DFT results

[r²SCAN with half a core hole] amorphous ternary oxide containing indium and zinc in a mole ratio of 1 to 3, O atom (neighbours Zn at 1.93 Å (which has 4 O), Zn at 2.08 Å (4 O), In at 2.13 Å (4 O), In at 2.48 Å (6 O); 1.81 Å from the defect) at an O vacancy (charge +2; the missing O was bonded to 4 In; nearest metals In at 2.2 Å, In at 2.5 Å, In at 2.6 Å, In at 2.6 Å and Zn at 2.9 Å), convolved with a 1 eV broadening function, energies calibrated on the observed peak of ZnO (remark: such values missed their lab check; a learned potential made the glass): oxygen K-edge photoabsorption onset (defined by σ reaching 0.25 Mb) = 531.38 eV, absorption-weighted mean photon energy ⟨E⟩ at the O K edge from 528 to 548 eV = 537.99 eV, 1st peak energy in O K-XANES (of 2 peaks) = 534.4 eV, O K-edge absorption peak energy (2nd of 2 peaks) = 546.8 eV
[RPBE] B occupying Si sites at the coincidence-lattice interface of tetragonal MoSi2(110) against Ta-terminated TaN(0001) (WC structure), 0.71 nm² of interface per solute atom, surface cell ratio 4:9, relative rotation 0.1°, residual TaN strain 2.8% / 2.5% (remark: the same calculation in r2SCAN missed its lab check; an idealized interface, with no sites tried inside the TaN; the conductor would break within itself first): change in Griffith work of interfacial separation per solute atom (Rice-Wang, negative if embrittling), solute on the TaN fracture surface = 0.20 eV
[r²SCAN] Al2O3 (space group R-3c, No. 167), corundum lattice, balanced biaxial tensile strain parallel to (10-10), unconstrained out of plane (remark: past the first instability in r2SCAN): strain energy at 9.4% biaxial strain = 206.3 meV per atom, strain energy at 9.8% biaxial strain = 221.5 meV per atom, strain energy at 10% biaxial strain = 229.6 meV per atom, strain energy at 10.2% biaxial strain = 239.2 meV per atom, strain energy at 10.5% biaxial strain = 248.1 meV per atom, strain energy at 11% biaxial strain = 262.6 meV per atom
[PBE0-D3(BJ)/SMD//B3LYP-D4] Si–Si bond cleavage by aqueous F⁻ at the (100)-like SiHF-Si edge site of the H-terminated Si10 cage cluster, 3 extra explicit H2O, [etchant] = 1 M, associative pathway (remark: this method missed its lab check; no saddle was found, so a constrained structure stands in for it): Gibbs free energy of TS2 (Si–Si bond cleavage) relative to the separated reactants at 25 °C = 57.2 kJ mol⁻¹
[r²SCAN] Rh (space group Fm-3m), free-standing 2.28 nm thick (100) film, 12 atomic layers: relaxed d_1,2 (top layer = 1) = 1.822 Å, relaxed d_2,3 (top layer = 1) = 1.907 Å, relaxed d_3,4 (top layer = 1) = 1.914 Å
[transition-state theory on ωB97M-V//r²SCAN+rVV10] methylated a-SiO2 slab modeling SiOCH, bearing 2.8 Si-CH3 groups and 1.4 OH groups per nm², reaction O-H* + Ru(PhEt)(Et-chd) → O-Ru(PhEt)(Et-chd·H)* (Ru(PhEt)(Et-chd) = (1-ethyl-1,4-cyclohexadiene)(ethylbenzene)ruthenium) at a full inhibitor layer of acetic acid (bound by AcOH + OH* → C2H3O2* + H2O; 0.7 per nm²), at a gas pressure of 10 Pa, in a 1.45 nm² simulation cell (remark: not checked against measurements; one patch of a glass that a learned potential made; the slab may have a lower form; with estimated vibrations): log10 of the backward rate constant (s⁻¹) at 250 °C = 4.7
[r²SCAN] low-density amorphous structure of InGaZnO4 at 5.24 grams per cubic centimetre, Ga atom (bonded to 5 O; 2.76 Å from the defect) at interstitial H (charge -1; as a hydroxyl; nearest metals In at 2.6 Å, In at 2.6 Å, Ga at 2.7 Å, Ga at 2.8 Å and In at 2.8 Å) (remark: such values missed their lab check; a learned potential made the glass; metals trap two of the electrons, and in HSE06 such forms are almost never as stable as charge +1): ⁷¹Ga NMR quadrupolar coupling parameter C_Q = 16.9 MHz, asymmetry parameter of the nuclear quadrupole interaction = 0.08
[HISS] a Si dangling bond (backed by two Si and one O) with added Br near the interface of HfO2/SiO2 on Si(001), 0.6 Å into the Si from interface 1, the upper (001) face of Si against SiO2 (remark: one site in one model; the site was built around H, so may be tight; a lower structure may be missing; not checked against measurements): energy released on binding a free Br atom, with the defect in charge state 0 both before and after = 3.06 eV, binding energy relative to an isolated Br atom with the Fermi level at the Si valence band maximum (positive = bound) = 2.56 eV, binding energy Eb with respect to a free Br atom (EF at Si mid-gap, Eb > 0 if bound) = 3.06 eV, Br detachment energy to a free atom (electron chemical potential at the Si conduction band bottom, positive if bound) = 3.06 eV
[HSE06 on r²SCAN geometries] amorphous mixed oxide of indium, gallium and zinc in the atomic proportions 1:1:4, O atom (bonded to 1 Ga and 2 Zn; 2.56 Å from the defect) at interstitial H (charge +1; as a hydroxyl; nearest metals Zn at 2.3 Å, Zn at 2.5 Å, Zn at 2.5 Å, In at 2.6 Å and Ga at 2.7 Å) (remark: such values missed their lab check; a learned potential made the glass): C_Q(¹⁷O) = 5.39 MHz
[r²SCAN+rVV10] pristine Ru(0001), inhibitor layer of butanoic acid (bound by nPrCOOH → C4H7O2* + ½ H2), lateral cell area 1.57 nm², 0.6 molecules per square nanometre: mean O–Ru bond distance between adsorbate and surface = 2.08 Å, average Bader charge on each molecule's largest adsorbed fragment = -0.60 e, Δμz of the cell relative to the uninhibited surface, with z along the outward normal and positive meaning positive end outward = 0.45 e Å
[RPBE//rev-vdW-DF2] TiNBr* → TiBr* + N* on TiN(100) (N/Ti-terminated) (remark: this method puts whole depositions too far uphill): reaction energy at infinite separation of the adsorbed species = 3.11 eV
[r²SCAN+rVV10] h-BN (space group P6_3/mmc, No. 194), chromium replacing boron: Q_Bader(Cr), q = +1 = 1.72 e, Q_Bader(Cr), q = 0 = 1.56 e
[r²SCAN] monoclinic HfO2 (space group P2_1/c, No. 14), interstitial tantalum atom, spin state with total moment 1 μB for defect charge +2 and 0 μB for defect charge +1 (remark: the host also self-traps holes; such values missed their lab check): full width at half maximum of the emission band at 0 K for hole capture at charge +1 = 0.44 eV
[DD-RSH-CAM] cubic InP (space group F-43m, No. 216), interstitial platinum atom (remark: a lower state may be missing; this method missed its lab check on levels): ZPL energy for electron capture by the +1 charge state = 1.03 eV, Franck-Condon shift dFC for capture of an electron by a center of charge +1 = 0.20 eV, mean phonon energy ħω for electron capture at q = +1 = 26 meV, lower bound on the Huang–Rhys factor S for electron capture in charge state +1 = 7.6, classical barrier for nonradiative electron capture in the +1 charge state = 0.87 eV, vertical emission energy for radiative electron capture by the +1 state = 0.83 eV
[optB86b-vdW on r²SCAN geometries] TaC (space group Fm-3m), dissolved Li, rich limits set by the pure elements or spontaneous vacancies, ignoring other compounds (remark: not checked against measurements): Q_int (equilibrium, Ta-rich, from the most stable site) = 5.48 eV, Q_int (equilibrium, C-rich, from the most stable site) = 6.08 eV
[r²SCAN+rVV10] tetragonal (P42/nmc) ZrO2 with Si on 6.25% of the cation sites and uncompensated vacancies on 1.56% of the O sites, stress-free, one quasi-random Zr30Si2O63 cell (remark: not checked against measurements): isotropic aggregate bulk modulus, (KV + KR)/2 = 184 GPa, Hill average of the shear modulus, μH = 48 GPa
[ωB97M-V//ωB97X-D3(BJ)] the gas-phase dissociation HfF2Cl⁻ → HfFCl⁻ + F (remark: not checked against measurements): 0 K dissociation energy = 6.86 eV
[transition-state theory on ωB97M(2)//PBE0-D3(BJ)] gas-phase reaction Pt(acac)2 + HF → PtF(acac) + Hacac, acac: acetylacetonato (remark: not checked against measurements; the saddle lies below the separated products; a lower saddle may have been missed; the barrier from the reactants' complex may be much higher): log10 of the effective first-order rate constant in s⁻¹ for 100 Pa of coreactant at 200 °C = -11.9, log10 of the effective first-order rate constant in s⁻¹ for 100 Pa of coreactant at 300 °C = -7.9, log10 of the effective first-order rate constant in s⁻¹ for 100 Pa of coreactant at 400 °C = -5.1
[GGA-PBEsol] polar o-phase Hf0.5Zr0.5O2 (Pca2_1) doped with Ca on 3.12% of cation sites, with 1.56% of the O sites vacant for charge compensation and a further 1.56% vacant uncompensated, stress-free, one SQS (Zr16Hf15CaO62), homogeneous switching, polar layers become spacers and spacers become polar (remark: not checked against measurements): activation barrier for ferroelectric switching = 51.2 meV per formula unit, total energy change on polarization reversal with the dopant configuration frozen = 22.7 meV per formula unit, Ps = ΔP/2 along the c axis = 49.2 μC/cm2
[transition-state theory on optB88-vdW//r²SCAN+rVV10] pristine W(110), reaction SiH2I2 → SiH2I* + I* at a full inhibitor layer of (dimethylamino)trimethylsilane (bound by SiMe3(NMe2) → SiC5H14N* + ½ H2; 2.0 per nm²), less one molecule per cell,, at a gas pressure of 10 Pa, in a 1.48 nm² simulation cell (remark: not checked against measurements; an upper limit; with estimated vibrations): log10 of the reaction probability at 400 °C = 0.0
[HSE] wurtzite ZnO co-doped with Li (8.33% of cation sites) and In (8.33% of cation sites), stress-free, Zn40Li4In4O48 SQS supercell, one configuration (remark: not checked against measurements): longitudinal acoustic velocity along c (open circuit) = 5.70 km s⁻¹
[r²SCAN+rVV10] Mn-for-W substitution in a freestanding 2H-phase WSe2 monolayer (remark: such values missed their lab check): (-1/-2) level relative to the valence band maximum = 2.17 eV, (-1/-2) level's depth below the conduction band minimum = -0.46 eV, CTL (-1/-2) w.r.t. vacuum = -3.18 eV
[PBEsol on r²SCAN+rVV10 geometries] perovskite phase of SrTiO3, (001) epilayer on SrVO3 with no strain relaxation, I4cm structure, pseudocubic coordinates with a ≤ b (remark: this method missed its lab check): clamped-ion permittivity ε∞,a = 6.23, optical dielectric constant along the b axis = 6.23, ε∞ along c = 5.75
[PBEsol ΔSCF on r²SCAN+rVV10 geometries] (111)-oriented CoSi2 with a bare surface ending in the atomic planes Si, Co, Si, W atom (in Cl2W; bonded to 2 Cl, and to 4 Si and 3 Co of the surface) of reacted WCl5 (split into Cl2W (on Co and Si), 2 × Cl (on Si) and Cl (on Co and Si)), at a coverage of 0.91/nm² (remark: its lab check passed, but had no case like this; its calibration, in a metal, may not carry over; other products may be lower; less sure for a transition metal in a compound): W 4f7/2 binding energy (referenced to the Fermi level, calibrated to one measured line) = 31.38 eV
[rev-vdW-DF2//r²SCAN+rVV10] TiBr4 on clean Ge(100)-p(2×2) with buckled dimers, molecular adsorption, coverage 0.78 nm⁻² (remark: the same calculation in r2SCAN+rVV10 missed its lab check): adsorption energy, defined as E(adsorbate/surface) − E(surface) − E(free adsorbate) = -1.12 eV
[r²SCAN] In2O3 in the amorphous phase, In atom (bonded to 6 O; 3.67 Å from the defect) at interstitial H (charge -1; as a hydroxyl; nearest metals In at 2.2 Å, In at 2.4 Å, In at 2.5 Å, In at 3.0 Å and In at 3.4 Å) (remark: such values missed their lab check, which had only other elements; a learned potential made the glass; it may ionize in a larger cell; metals trap two of the electrons, and in HSE06 such forms are almost never as stable as charge +1): ¹¹⁵In quadrupolar coupling constant C_Q = -187 MHz, asymmetry parameter of the nuclear quadrupole interaction = 0.52
[HSE] β′-ZnAg (remark: not checked against measurements): total Fermi surface area, summed over both spins = 37.4 Å⁻², average carrier speed at the Fermi level = 17.1 ×10⁵ m/s, electronic density of states at the Fermi energy, N(EF) = 0.212 states/(eV atom)
[CCSD(T)//ωB97X-D3(BJ)] gas-phase dissociation Si(nPr)F2 → SiF2 + nPr (remark: not checked against measurements): dissociation energy at 0 K = 1.61 eV
[HSE] monoclinic (P21/c) ZrO2 with Sc on 6.25% of the cation sites, compensating vacancies on 1.56% of the O sites and uncompensated vacancies on 3.12% of the O sites, stress-free, one quasi-random Zr30Sc2O61 cell (remark: not checked against measurements): computed energy band gap (counting any defect levels) = 1.5 eV
[PBE0-D3(BJ)/SMD//B3LYP-D4] aqueous cleavage of the Ge-S bond of Ge(OH)3-SGeH3 (a cluster model of sulfur-passivated germanium) by H2O2 (keeping its O-O bond), 3 extra explicit H2O, [etchant] = 1 M, associative pathway (remark: this method missed its lab check): ΔGPC relative to isolated reactants (T = 25 °C) = 53.3 kJ mol⁻¹
[rev-vdW-DF2] cleavage of iodine from surface-bound SiBr3I, with SiBr3 and I both staying adsorbed, on tetragonal MoSi2(112) terminated by silicon (remark: not checked against measurements; an adsorbate has partly split): reaction energy at infinite separation of the adsorbed species = -1.21 eV
[r²SCAN+rVV10] antipolar orthorhombic (Pbca) Hf0.5Zr0.5O2 with Gd on 6.25% of the cation sites and compensating vacancies on 1.56% of the O sites, clamped to the polar phase's (001) plane at -1% biaxial strain, in its own lowest orientation, one quasi-random Hf15Zr15Gd2O63 cell: mean net Bader charge of Gd = 2.19 e, mean net Bader charge of Hf = 2.73 e, mean net Bader charge of Zr = 2.68 e, mean net Bader charge of O = -1.36 e